Compound	Symmetry	System	Method	Result
orthorhombic Ba3H2Si2O6	Pmn21, #31	-	r²SCAN+rVV10	magnetic moment per atom 0.00 μB per atom
LaRh	P63/mmc	-	a learned potential, on slabs that it relaxed and DFT didn't	area-weighted surface energy of the Wulff shape (MLIP-relaxed slabs, no DFT relaxation) 1.34 J m-2; surface area share of the dominant form in the equilibrium morphology (slabs relaxed by ML potential, not DFT) 31 %; flatness of the equilibrium crystal shape from slabs relaxed with a machine-learning potential rather than DFT 1; equilibrium morphology elongation (slabs optimised with an ML potential, not with DFT) 1.11; Wulff shape sphericity (MLIP-relaxed slabs, no DFT relaxation) 0.97
tetragonal ordered Ba0.5Ca0.5	P4/mmm, #123	-	r²SCAN	ΔEf 0.04 eV/atom
cubic ordered Mg0.9375Zn0.0625S	I-43m, #217	-	r²SCAN	bulk elastic modulus 61 GPa
orthorhombic Ba2ZnSe3	Pnma, #62	-	r²SCAN+rVV10	ΔEf -1.89 eV/atom
Heusler Ir2MnAl	-	(331) facet	r²SCAN	WF 4.85 eV
GdAgHg6Cd4Te4Se8	P1	(010) surface	r²SCAN+rVV10	γ_surf 0.29 J m-2
orthorhombic ordered In0.25Ga0.75N	Pmn21, #31	(210) facet	r²SCAN	γ_surf 1.69 J m-2
orthorhombic LiCrHfS4	Imma, #74	(110) facet, slab: large	the study of adsorption in HSE06 (starting from r²SCAN's structures)	adsorption energy E_ads of CO calculated with the HSE06 hybrid functional -0.69 eV
Mg3Pt3Ru4Ir2O24	Immm	-	r²SCAN	ΔEf -1.25 eV/atom
La2O2Te	I4/mmm	-	r²SCAN	bulk elastic modulus 72 GPa
Ag2BeSiS4	Pc	carriers: holes	HSE06	smallest eigenvalue of the HSE06 hole effective mass tensor 0.97 m₀; HSE06-calculated hole mass mh along the highest-mass direction 2.70 m₀; assured hole density-of-states effective mass (HSE06) 1.64 m₀; hole Fermi surface complexity factor (HSE06) 2.9; assured hole complexity factor calculated with the HSE06 hybrid functional 1.5; minimum vertical separation between the two highest valence bands near the VBM (HSE06) 0.02 eV